- gallium nitride, nearest-neighbor Mn_Ga–V_N pair, charge +3, spin 2, about Cs symmetry, nucleus: Ga with 4 N at 1.92 to 1.98 Å, 2.97 Å from the atom with the most spin, mean of 2 alike: r2SCAN on HSE06 geometries e²qQ/h for ⁶⁹Ga 14.7 MHz, atomic spin population (Voronoi partitioning) 0.011 electrons
- β-gallium oxide [C2/m], nearest-neighbor Ca_Ga–Ge_Ga pair, charge +1, spin 1/2, on the Ga site with 4 O at a mean 1.84 Å and the Ga site with 6 O at a mean 2.00 Å, about C1 symmetry, nucleus: Ga with 6 O at 1.93 to 2.07 Å, 2.07 Å from the atom with the most spin: r2SCAN on HSE06 geometries e²qQ/h for ⁶⁹Ga 12.5 MHz, atomic spin population (Voronoi partitioning) -0.006 electrons